Calculated properties

When triclinic IrSi3As2 (space group P1) is calculated with r2SCAN meta-GGA, the mean on site force constant (Ir) is 261 N/m, the mean on site force constant (Si) is 214 N/m and the mean on site force constant (As) is 208 N/m.
We ran r2SCAN+rVV10 on monoclinic W2ZrO8 (space group C2/m) and found that its mean on site force constant (Zr) is 320 N/m, its mean on site force constant (W) is 969 N/m and its mean on site force constant (O) is 276 N/m.
We ran r2SCAN meta-GGA on monoclinic Ba2PdAs2O8 (space group C2/m) and found that its mean on site force constant (Ba) is 91 N/m, its mean on site force constant (Pd) is 335 N/m, its mean on site force constant (As) is 781 N/m and its mean on site force constant (O) is 250 N/m.
We ran r2SCAN+U on rhombohedral TiFe3Bi3BaO12 (space group R3) and found that its mean on site force constant (Ba) is 140 N/m, its mean on site force constant (Bi) is 175 N/m, its mean on site force constant (Fe) is 231 N/m, its mean on site force constant (Ti) is 367 N/m and its mean on site force constant (O) is 160 N/m.
When rhombohedral CoZnLa2O6 (space group R-3) is calculated with r2SCAN+U, the mean on site force constant (La) is 165 N/m, the mean on site force constant (Zn) is 174 N/m, the mean on site force constant (Co) is 496 N/m and the mean on site force constant (O) is 161 N/m.
When tetragonal AuI (space group P42/ncm) is calculated with r2SCAN+rVV10, the mean on site force constant (Au) is 88 N/m and the mean on site force constant (I) is 86 N/m.
When monoclinic Th2FeSe5 (space group C2/c) is calculated with r2SCAN meta-GGA, the mean on site force constant (Fe) is 53 N/m, the mean on site force constant (Th) is 133 N/m and the mean on site force constant (Se) is 98 N/m.
We ran r2SCAN meta-GGA on δ′-Ti2N (space group I41/amd) and found that its mean on site force constant (Ti) is 231 N/m and its mean on site force constant (N) is 272 N/m.
When monoclinic La2O6S (space group C2/c) is calculated with r2SCAN meta-GGA, the mean on site force constant (La) is 195 N/m, the mean on site force constant (S) is 1222 N/m and the mean on site force constant (O) is 280 N/m.
We ran r2SCAN+rVV10 on HgZnSe2 (space group Pmn21) and found that its mean on site force constant (Hg) is 75 N/m, its mean on site force constant (Zn) is 91 N/m and its mean on site force constant (Se) is 124 N/m.
We ran r2SCAN meta-GGA on triclinic Al2Mn3Si3 (space group P-1) and found that its mean on site force constant (Mn) is 213 N/m, its mean on site force constant (Al) is 142 N/m and its mean on site force constant (Si) is 168 N/m.
When trigonal Ca2BaSb2 (space group P-3m1) is calculated with r2SCAN+rVV10, the mean on site force constant (Ba) is 48 N/m, the mean on site force constant (Ca) is 68 N/m and the mean on site force constant (Sb) is 74 N/m.
When trigonal LaAlP2O8 (space group P-3) is calculated with r2SCAN meta-GGA, the mean on site force constant (La) is 139 N/m, the mean on site force constant (Al) is 332 N/m, the mean on site force constant (P) is 1062 N/m and the mean on site force constant (O) is 370 N/m.
We ran r2SCAN meta-GGA on trirutile TiLi2F6 and found that its mean on site force constant (Li) is 48 N/m, its mean on site force constant (Ti) is 507 N/m and its mean on site force constant (F) is 133 N/m.
When NiCr5S8 (space group P2/m) is calculated with r2SCAN meta-GGA, the mean on site force constant (Ni) is 73 N/m, the mean on site force constant (Cr) is 169 N/m and the mean on site force constant (S) is 140 N/m.
When hexagonal GaRuU (space group P-62m) is calculated with r2SCAN meta-GGA, the mean on site force constant (U) is 113 N/m, the mean on site force constant (Ru) is 93 N/m and the mean on site force constant (Ga) is 121 N/m.